| formula | symmetry | system | method | result | experiment |
|---|---|---|---|---|---|
| SnGe4Pb | P3m1 | - | r²SCAN | volumetric mass density 6.136 g/cm3; mean distance to the closest neighbouring atom 2.572 Å; lattice parameter along the a axis 4.277 Å; length of lattice vector c 10.53 Å; average of the 4 shortest interatomic distances from the Pb site 2.685 Å | - |
| LiGaTaP3 | Ama2 | - | GGA-PBEsol | volumetric mass density 6.098 g/cm3; mean distance to the closest neighbouring atom 2.434 Å; lattice parameter along the a axis 4.857 Å; lattice constant b 5.028 Å; length of lattice vector c 15.63 Å; average of the 5 shortest interatomic distances from the Ga site 2.526 Å | - |
| Zr3Si3N8 | P-6 | - | r²SCAN | volumetric mass density 4.095 g/cm3; mean distance to the closest neighbouring atom 1.831 Å; lattice parameter along the a axis 8.356 Å; length of lattice vector c 3.152 Å; average of the 4 shortest interatomic distances from the Zr site 2.042 Å | - |
| antifluorite K2Te | - | -1% (110) biaxial strain | GGA-PBE | volumetric mass density 2.474 g/cm3; mean distance to the closest neighbouring atom 3.540 Å; shortest Te–neighbor distance in the first coordination shell 3.540 Å; distance from Te to its farthest first-shell neighbor 3.567 Å; strain perpendicular to the (110) plane 0.784 % | unstrained K2Te (fluorite, Fm-3m): density 2.51 g/cm³ (X-ray) |
| YHF | F-43m | - | GGA-PBE | volumetric mass density 4.536 g/cm3; mean distance to the closest neighbouring atom 2.348 Å; lattice parameter along the a axis 5.423 Å; average of the 8 shortest interatomic distances from the Y site 2.348 Å | - |
| YGaAlN3 | Imm2 | - | GGA-PBE | volumetric mass density 5.618 g/cm3; mean distance to the closest neighbouring atom 2.101 Å; lattice parameter along the a axis 3.106 Å; lattice constant b 4.634 Å; length of lattice vector c 9.349 Å; average of the 6 shortest interatomic distances from the Y site 2.336 Å | - |
| NbZrC2 | P4/mmm | - | GGA-PBEsol | volumetric mass density 7.326 g/cm3; mean distance to the closest neighbouring atom 2.268 Å; lattice parameter along the a axis 3.225 Å; length of lattice vector c 4.535 Å; average of the 6 shortest interatomic distances from the Nb site 2.276 Å | - |
| Sr2LaNbO6 | P4/mmm | - | GGA-PBE | volumetric mass density 5.072 g/cm3; mean distance to the closest neighbouring atom 2.271 Å; lattice parameter along the a axis 4.356 Å; length of lattice vector c 8.679 Å; average of the 6 shortest interatomic distances from the La site 2.265 Å | - |